Relaxed structures from a DFT study of the aqueous cleavage of the Zr-O bond of Zr(OH)3-OZr(OH)3 (a cluster model of ZrO2) by HF; 2 further explicit waters

They can include metastable forms and fragments. Learned potentials proposed many of the starting structures.

The reactants' complex (1 F, 11 H, 9 O and 2 Zr atoms, singlet), relaxed in B3LYP-D4 in a continuum of water:
23
pbc="F F F"
O -0.864 1.645 -3.19
Zr -0.695 1.225 -1.252
O -2.577 0.092 -1.14
O -1.405 2.7 -0.111
O 0.162 -0.407 -0.6
Zr 1.272 -1.048 0.917
O 2.534 -2.592 0.769
O 2.597 0.501 0.488
O -0.472 -2.512 1.11
F -2.738 -1.793 0.372
O 1.011 -0.563 2.842
O 1.368 2.08 -1.082
H -0.56 1.085 -3.919
H -2.672 -0.727 -0.48
H -1.377 2.728 0.857
H 2.717 -3.095 -0.038
H -3.436 0.534 -1.216
H -1.414 -2.229 0.826
H -0.556 -3.055 1.908
H 1.957 1.545 -0.428
H 0.359 0.065 3.186
H 3.294 0.797 1.09
H 1.496 3.025 -0.909

The products' complex (1 F, 11 H, 9 O and 2 Zr atoms, singlet), relaxed in B3LYP-D4 in a continuum of water:
23
pbc="F F F"
O -0.905 -3.178 -1.904
Zr -0.923 -1.939 -0.318
O 0.564 -0.829 -1.664
O -1.979 -0.181 -0.47
O 0.612 -1.934 1.005
Zr 1.287 1.949 0.987
O 1.75 1.376 -0.926
O -0.808 2.034 0.123
O 0.631 0.554 2.218
F 3.231 1.88 1.46
O 0.999 3.805 1.67
O -2.24 -2.876 0.782
H -1.566 -3.879 -1.992
H 1.027 0.028 -1.389
H -2.886 -0.164 -0.131
H 2.679 1.367 -1.204
H 0.338 -0.739 -2.602
H 0.603 -0.376 1.879
H 1.531 -2.046 0.718
H -0.98 2.666 -0.592
H 1.285 4.624 1.24
H -1.28 1.166 -0.128
H -2.97 -3.309 1.236

An intermediate (1 F, 11 H, 9 O and 2 Zr atoms, singlet), relaxed in B3LYP-D4 in a continuum of water:
23
pbc="F F F"
O 1.446 0.717 2.008
Zr 2.274 0.365 0.159
O 0.946 2.199 -0.407
O 3.76 1.495 -0.61
O 0.909 -0.593 -0.899
Zr -1.055 -0.819 -0.77
O -3.35 -0.866 -0.162
O -0.912 -0.474 1.555
O -1.448 1.212 -0.769
F -1.263 -2.707 -0.099
O -1.499 -1.244 -2.68
O 3.465 -1.149 0.725
H 1.881 0.359 2.796
H -0.025 1.944 -0.516
H 3.658 2.14 -1.324
H -3.819 -1.715 -0.207
H 0.976 2.994 0.146
H -2.176 1.645 -0.303
H -3.942 -0.212 -0.566
H -0.064 -0.017 1.834
H -2.038 -1.957 -3.049
H -0.971 -1.28 2.091
H 3.246 -2.035 1.044

An intermediate (1 F, 11 H, 9 O and 2 Zr atoms, singlet), relaxed in B3LYP-D4 in a continuum of water:
23
pbc="F F F"
O -1.295 -3.277 1.473
Zr -0.25 -1.649 1.123
O 1.052 -1.931 2.636
O -1.816 -0.338 1.35
O 0.872 0.196 0.641
Zr 0.762 1.783 -0.818
O 1.105 3.255 0.472
O 2.622 1.578 -1.49
O 0.138 0.033 -2.166
F -0.029 2.847 -2.323
O -1.436 1.696 -0.189
O 0.273 -2.16 -0.801
H -1.863 -4.049 1.558
H 1.752 -1.307 2.875
H -2.716 -0.679 1.455
H 0.58 3.76 1.106
H 3.06 0.996 -2.125
H -0.718 0.093 -2.618
H 1.646 0.32 1.212
H -2.115 1.751 -0.877
H -1.681 0.915 0.413
H -0.105 -2.96 -1.195
H 0.165 -0.875 -1.713
